When Nb2Mo8Mn [C2/m] is calculated with r2SCAN, the formation energy is 0.00 eV per atom. When ScTa3C4 [Cmmm, no. 65] is calculated with r2SCAN, the formation energy is -0.81 eV per atom. We ran r2SCAN on FrY(BH4)4 [I41/a, no. 88] and found that its formation energy is -0.37 eV per atom. We ran r2SCAN on LaCrAl11 [C2/m, no. 12] and found that its formation energy is -0.18 eV per atom.